| crystal | space group | functional | surface energy per unit area [J m⁻²] |
|---|---|---|---|
| (111)-oriented orthorhombic In₅SnSb₃Te surface | C222₁ | r2SCAN+rVV10 | 0.56 |